Y2CdSe4 in Fd-3m; TASK; electron band mass 0.23 m0
YIn2GaN4 in I4/mmm, at the lattice parameters of YSc2GaN4; HSE06; calculated minimum vertical band gap 1.769 eV